According to DFT (r2SCAN), Va_Zr^{×} in ordered Hf0.25Zr0.5Ti0.25N [P4/mmm] (supercell size: 32 atoms, reference: pure elements) has a formation enthalpy of 3.1 eV.

According to DFT (r2SCAN), NiAs-type BaO [P6_3/mmc] has a cell parameter a of 3.787 Å and a lattice constant c of 6.617 Å.

According to DFT-PBE, ordered RuGe0.5Si0.5 (100) [P2_1] (film 14.3 angstroms in thickness) (remark: doubtful: it includes the strain energy of another functional's geometry) has a surface energy γ of 1.7 J/m2.

At the optB88-vdW level, Br_Te in Bi2ITe [R-3m] (25% Br substitution) (remark: doubtful) shows a net spin magnetisation per cell of 0.199 μB and a highest spin moment of any atom of 0.119 μB.